DFT results

## OsAl [Pm-3m], free-standing 0.96 nm diameter [111] nanowire, 28 atoms per repeat, as Al14Os14, 300 K, current along the wire
r²SCAN results
remark: not checked against measurements; magnetic here, unlike the bulk, perhaps spuriously; functionals differ widely on its moments
ballistic Landauer conductance: 6.12 G₀
conductance per unit cross-section in the ballistic limit: 0.653 ×10¹⁵ S/m²
Sharvin conductance per unit area relative to the bulk value: 0.474
bulk-normalized conductivity (CRTA, same τ as bulk): 0.173
relative contribution of the majority spin channel to the total ballistic conductance: 43 %

## trigonal Pd2Al3 [P-3m1], isolated [0001] nanowire with a diameter of 0.44 nm, made, 5 atoms per repeat, as Al3Pd2, 300 K, current along the wire
PBEsol on rescaled r2SCAN geometries results
remark: not checked against measurements
ballistic conductance for a Fermi level shift of -0.2 eV: 1.78 G₀
ballistic conductance for a Fermi level shift of -0.1 eV: 1.08 G₀
ballistic conductance for a Fermi level shift of +0.1 eV: 1.91 G₀
ballistic conductance for a Fermi level shift of +0.2 eV: 1.85 G₀

## OsSi [Pm-3m], free-standing 0.94 nm diameter [111] nanowire, 28 atoms per repeat, as Os14Si14, 300 K, current along the wire
PBEsol + non-self-consistent spin-orbit coupling on rescaled r2SCAN geometries results
remark: not checked against measurements
ballistic Landauer conductance: 5.86 G₀
conductance per unit cross-section in the ballistic limit: 0.651 ×10¹⁵ S/m²
Sharvin conductance per unit area relative to the bulk value: 1.90
bulk-normalized conductivity (CRTA, same τ as bulk): 0.490

## tetragonal Ru2Al3 [I4/mmm], isolated [100] nanowire with a diameter of 1.34 nm, made, 32 atoms per repeat, as Al19Ru13, 300 K, current along the wire
RPBE on rescaled r2SCAN geometries results
remark: not checked against measurements; its moments gain little, and may vanish with more k-points; another spin state competes
ballistic Landauer conductance: 11.5 G₀
conductance per unit cross-section in the ballistic limit: 0.618 ×10¹⁵ S/m²
Sharvin conductance per unit area relative to the bulk value: 1.29
bulk-normalized conductivity (CRTA, same τ as bulk): 0.996
relative contribution of the majority spin channel to the total ballistic conductance: 51 %

## cubic ScAl [Pm-3m], isolated [100] nanowire with a diameter of 1.52 nm, made, 32 atoms per repeat, as Al16Sc16, 300 K, current along the wire
PBEsol on rescaled r2SCAN geometries results
remark: not checked against measurements
ballistic conductance for a Fermi level shift of -0.2 eV: 8.65 G₀
ballistic conductance for a Fermi level shift of -0.1 eV: 10.4 G₀
ballistic conductance for a Fermi level shift of +0.1 eV: 9.45 G₀
ballistic conductance for a Fermi level shift of +0.2 eV: 10.3 G₀

## NbSi2 [P6222], free-standing 1.18 nm diameter [2-1-10] nanowire, 36 atoms per repeat, as Nb12Si24, 300 K, current along the wire
r²SCAN results
remark: not checked against measurements; partly reconstructed from the ideal cut; magnetic here, unlike the bulk, perhaps spuriously; functionals differ widely on its moments; its moments gain little, and may vanish with more k-points
ballistic conductance for a Fermi level shift of -0.2 eV: 1.99 G₀
ballistic conductance for a Fermi level shift of -0.1 eV: 1.90 G₀
ballistic conductance for a Fermi level shift of +0.1 eV: 2.72 G₀
ballistic conductance for a Fermi level shift of +0.2 eV: 2.10 G₀

## hexagonal titanium [P63/mmc], isolated [2-1-10] nanowire with a diameter of 0.87 nm, made, 10 atoms per repeat, 300 K, current along the wire
RPBE on rescaled r2SCAN geometries results
remark: not checked against measurements; functionals differ widely on its moments
ballistic Landauer conductance: 6.50 G₀
conductance per unit cross-section in the ballistic limit: 0.836 ×10¹⁵ S/m²
Sharvin conductance per unit area relative to the bulk value: 1.35
bulk-normalized conductivity (CRTA, same τ as bulk): 0.999
percentage of ballistic conductance from the spin channel that dominates transport: 50 %

## TaC [Fm-3m], free-standing 0.79 nm diameter [110] nanowire, 14 atoms per repeat, as Ta7C7, 300 K, current along the wire
r²SCAN results
remark: not checked against measurements; magnetic here, unlike the bulk, perhaps spuriously; functionals differ widely on its moments; another spin state competes
ballistic conductance for a Fermi level shift of -0.2 eV: 4.20 G₀
ballistic conductance for a Fermi level shift of -0.1 eV: 3.88 G₀
ballistic conductance for a Fermi level shift of +0.1 eV: 3.42 G₀
ballistic conductance for a Fermi level shift of +0.2 eV: 3.25 G₀